A free-standing (101) nanofilm (thickness 0.75 nm) of W2N (I41/amd) (12 atomic planes, top and bottom surfaces W-terminated, each truncated 0.94 Å outside the adjacent N/W plane) was studied in r2SCAN (remark: not checked against measurements; magnetic here, unlike the bulk, perhaps spuriously), where its excess energy over the bulk crystal (0 K) equals 0.642 eV/atom and its excess energy per nominal surface area (0 K) equals 3.21 J/m². A freestanding nanowire (growth direction [001], diameter 0.58 nm) of HfSi2 (Cmcm) (Hf2Si4 per period, 6 atoms in total) was studied in PBEsol on rescaled r²SCAN geometries (remark: not checked against measurements), where its excess energy over the bulk crystal (0 K) equals 1.285 eV/atom and its excess energy per nominal surface area (0 K) equals 1.88 J/m². Within RPBE on rescaled r²SCAN geometries, a freestanding nanowire (growth direction [001], diameter 0.45 nm) of Pt2Si (I4/mmm) (Pt4Si2 per period, 6 atoms in total) (remark: not checked against measurements; partly reconstructed from the ideal cut) is found to have an excess energy over the bulk crystal (0 K) of 1.095 eV/atom and an excess energy per nominal surface area (0 K) of 1.23 J/m². A free-standing 0.79 nm diameter [10-10] nanowire of Al3Ir (P63/mmc) (24 atoms per repeat, as Al18Ir6) was studied in r2SCAN (remark: not checked against measurements), where its excess energy over the bulk crystal (0 K) equals 0.882 eV/atom and its excess energy per nominal surface area (0 K) equals 1.84 J/m². Within PBEsol on rescaled r²SCAN geometries, a freestanding nanowire (growth direction [110], diameter 0.64 nm) of ScAl (Pm-3m) (Al4Sc4 per period, 8 atoms in total) (remark: not checked against measurements) is found to have an excess energy over the bulk crystal (0 K) of 1.250 eV/atom and an excess energy per nominal surface area (0 K) of 1.70 J/m². Within RPBE on rescaled r²SCAN geometries, a free-standing (100) nanofilm (thickness 1.32 nm) of TaN (Fm-3m) (6-layer slab) (remark: not checked against measurements) is found to have an excess energy over the bulk crystal (0 K) of 0.044 eV/atom and an excess energy per nominal surface area (0 K) of 0.43 J/m². Within PBEsol on rescaled r²SCAN geometries, a free-standing 1.16 nm thick (101) film of Al3Hf (I4/mmm) (D022 structure, 13 atomic layers, both faces Al-terminated and cut 0.90 Å above the next Al layer) (remark: not checked against measurements; partly reconstructed from the ideal cut) is found to have an excess energy over the bulk crystal (0 K, surplus atoms referred to Al metal) of 0.291 eV/atom and an excess energy per nominal surface area (0 K, surplus atoms referred to Al metal) of 1.60 J/m². A freestanding nanowire (growth direction [2-1-10], diameter 1.91 nm) of MoP (P-6m2) (Mo32P32 per period, 64 atoms in total) was studied in r2SCAN (remark: not checked against measurements; magnetic here, unlike the bulk, perhaps spuriously), where its excess energy over the bulk crystal (0 K) equals 0.454 eV/atom and its excess energy per nominal surface area (0 K) equals 2.40 J/m². A free-standing 1.18 nm diameter [2-1-10] nanowire of NbSi2 (P6222) (36 atoms per repeat, as Nb12Si24) was studied in PBEsol on rescaled r²SCAN geometries (remark: not checked against measurements; partly reconstructed from the ideal cut), where its excess energy over the bulk crystal (0 K) equals 0.776 eV/atom and its excess energy per nominal surface area (0 K) equals 2.53 J/m². A freestanding nanowire (growth direction [001], diameter 1.32 nm) of ZrSi2 (Cmcm) (Zr10Si20 per period, 30 atoms in total) was studied in PBEsol on rescaled r²SCAN geometries (remark: not checked against measurements), where its excess energy over the bulk crystal (0 K) equals 0.611 eV/atom and its excess energy per nominal surface area (0 K) equals 1.96 J/m². Within RPBE on rescaled r²SCAN geometries, a free-standing 0.39 nm thick (010) film of Cu3Al (Pmmn) (with the a axis shorter than b, 3 atomic layers, both faces Al/Cu-terminated) (remark: not checked against measurements) is found to have an excess energy over the bulk crystal (0 K, surplus atoms referred to Al metal) of 0.483 eV/atom and an excess energy per nominal surface area (0 K, surplus atoms referred to Al metal) of 1.18 J/m². A freestanding nanowire (growth direction [010], diameter 1.35 nm) of PtSi (Pnma) (Pt17Si17 per period, 34 atoms in total) was studied in PBEsol on rescaled r²SCAN geometries (remark: not checked against measurements), where its excess energy over the bulk crystal (0 K) equals 0.523 eV/atom and its excess energy per nominal surface area (0 K) equals 1.88 J/m². Within r2SCAN, a free-standing (100) nanofilm (thickness 1.1 nm) of AuAl2 (Fm-3m) (7-atomic-layer slab with two Al-terminated surfaces) (remark: not checked against measurements) is found to have an excess energy over the bulk crystal (0 K, surplus atoms referred to Al metal) of 0.335 eV/atom and an excess energy per nominal surface area (0 K, surplus atoms referred to Al metal) of 1.64 J/m². A freestanding nanowire (growth direction [0001], diameter 1.09 nm) of Cu2Al3 (P-3m1) (Al19Cu13 per period, 32 atoms in total) was studied in r2SCAN (remark: not checked against measurements), where its excess energy over the bulk crystal (0 K, surplus atoms referred to Cu metal) equals 0.435 eV/atom and its excess energy per nominal surface area (0 K, surplus atoms referred to Cu metal) equals 1.31 J/m². Within RPBE on rescaled r²SCAN geometries, a free-standing 1.15 nm diameter [100] nanowire of OsSi (Pm-3m) (24 atoms per repeat, as Os12Si12) (remark: not checked against measurements; run without spin, though it may be magnetic) is found to have an excess energy over the bulk crystal (0 K) of 0.588 eV/atom and an excess energy per nominal surface area (0 K) of 2.09 J/m².